First-principles data

formula  symmetry  system  method  shortest O-C distance [Å]  shortest O-Ti distance [Å]  distance of O from the nearest ideal C site [Å]  length of O's hop [Å]
Ti3SiC2 (titanium silicon carbide)  P63/mmc, No. 194  interstitial O (O_i) diffusion, kick-out configuration with O in place of C at the energy minimum, taken at the highest saddle for 3D migration, with 1 C and 4 Ti around O  r²SCAN  1.69  1.90  1.55  1.47